DFT results

Heusler NbRu2Al, Al-site Mg (Mg_Al), 1 of 8 replaced
functional: HSE06
electronic density of states near the Fermi level (within about 0.4 eV): 0.170 states/eV per atom

Y3NbRu4 (P4/mmm, No. 123), neutral Ru monovacancy (V_Ru) (9-fold site), 32-atom supercell
functional: HSE06
electronic density of states near the Fermi level (within about 0.4 eV): 0.431 states/eV per atom

Mg6IrBi2 (P31m, No. 157)
functional: HSE06
electronic density of states near the Fermi level (within about 0.4 eV): 0.241 states/eV per atom

LuB2C (Pbam, No. 55), neutral Lu monovacancy (V_Lu), 32-atom supercell
functional: r2SCAN
electronic density of states near the Fermi level (within about 0.4 eV): 0.163 states/eV per atom

Sc4Zr2Al2SiC (I4/mmm, No. 139)
functional: WC
electronic density of states near the Fermi level (within about 0.4 eV): 0.477 states/eV per atom

Mn5Fe3 (Cmmm, No. 65), Fe-site Zn (Zn_Fe) (next to 4 Fe and 8 Mn), 1 of 12 replaced
functional: PBEsol
remark: doubtful
electronic density of states near the Fermi level (within about 0.4 eV): 1.132 states/eV per atom
near-E_F spin polarization: -6.55 %
total spin moment m_s of the cell: 2.203 μB
maximum local spin moment: 1.689 μB

YAu5 (F-43m, No. 216), neutral Au monovacancy (V_Au) (6-fold site), 24-atom supercell
functional: HSE06
electronic density of states near the Fermi level (within about 0.4 eV): 0.387 states/eV per atom

AgCuSnTe3 (P21/m), neutral Cu vacancy, 24-atom cell
functional: PBEsol
electronic density of states near the Fermi level (within about 0.4 eV): 0.471 states/eV per atom

VNi2Si3 (R3m), As substituting for Si (site 2 of 3), 1 in 12
functional: PBEsol
electronic density of states near the Fermi level (within about 0.4 eV): 0.524 states/eV per atom

Ba3Ir4Ge16 (Fmmm, No. 69), neutral Ge monovacancy (V_Ge) (site 4 of 4), 46-atom supercell
functional: PBEsol
electronic density of states near the Fermi level (within about 0.4 eV): 0.430 states/eV per atom

Nb4AlC3 MAX phase
functional: HISS
electronic density of states near the Fermi level (within about 0.4 eV): 0.247 states/eV per atom

VPd6In (P4/mmm)
functional: PBEsol
electronic density of states near the Fermi level (within about 0.4 eV): 0.746 states/eV per atom
near-E_F spin polarization: 10.56 %
maximum local spin moment: 0.184 μB

Ca8Sb5P (I-4), neutral Sb vacancy (site 2 of 2), 28-atom cell
functional: PBEsol
electronic density of states near the Fermi level (within about 0.4 eV): 0.350 states/eV per atom

LaAu6 (C2/c, No. 15), neutral La monovacancy (V_La), 28-atom supercell
functional: HSE06
electronic density of states near the Fermi level (within about 0.4 eV): 0.300 states/eV per atom

CaPd2Au4 (I4/mmm), Zn substituting for Pd, 1 in 8
functional: r2SCAN+SOC
electronic density of states near the Fermi level (within about 0.4 eV): 0.301 states/eV per atom

Pd5Cu5B2 (F-43m, No. 216), B-site Ga (Ga_B), 1 of 4 replaced
functional: r2SCAN
electronic density of states near the Fermi level (within about 0.4 eV): 0.296 states/eV per atom

InB4Sb5 (Cm), neutral In-on-Sb antisite (next to 3 B), 30-atom cell
functional: OFR2
electronic density of states near the Fermi level (within about 0.4 eV): 0.148 states/eV per atom

ScHf2ZrN4 (P2/m, No. 10)
functional: r2SCAN+SOC
electronic density of states near the Fermi level (within about 0.4 eV): 0.281 states/eV per atom

Ti3AlC (R-3m, No. 166), Al-site Cd (Cd_Al), 1 of 7 replaced
functional: PBEsol
electronic density of states near the Fermi level (within about 0.4 eV): 0.644 states/eV per atom

Fe4PtNi3 (P4/mmm, No. 123), Ni-site Pd (Pd_Ni) (site 1 of 3), 1 of 12 replaced
functional: v2-sregTM
electronic density of states near the Fermi level (within about 0.4 eV): 0.676 states/eV per atom
near-E_F spin polarization: -49.26 %
total spin moment m_s of the cell: 53.78 μB
maximum local spin moment: 2.835 μB

Pd9GaSn2 (I4mm, No. 107)
functional: AM05
electronic density of states near the Fermi level (within about 0.4 eV): 0.429 states/eV per atom

LaPdNi3B (P6/mmm, No. 191), neutral La monovacancy (V_La) (18-fold site), 36-atom supercell
functional: HSE12
electronic density of states near the Fermi level (within about 0.4 eV): 0.206 states/eV per atom

MnWO4 (P-1, No. 2), Mn-site Cu (Cu_Mn), 1 of 6 replaced
functional: PBEsol
electronic density of states near the Fermi level (within about 0.4 eV): 0.260 states/eV per atom
near-E_F spin polarization: -0.48 %
total spin moment m_s of the cell: 5.607 μB
maximum local spin moment: 3.963 μB

YbRh2Si2 (I4/mmm, No. 139)
functional: OFR2
electronic density of states near the Fermi level (within about 0.4 eV): 0.340 states/eV per atom